r2SCAN run on wurtzite Zn0.67Mg0.33O with Na on 8.33% of the cation sites and compensating vacancies on 4.17% of the O sites, stress-free, one quasi-random Zn28Mg16Na4O46 cell (remark: not checked against measurements) finished: electromechanical coupling kt² = 15.1 %